We ran vdW-DF-cx on TaS₂ (space group R3̄m) and found that its wavenumber of the lowest-lying optical phonon at the Brillouin zone centre (negative if imaginary) is 218.4 cm-1.
We ran PBEsol on Sr₂AgCuAs₂ (space group P6̄m2) and found that its wavenumber of the lowest-lying optical phonon at the Brillouin zone centre (negative if imaginary) is 63.16 cm-1.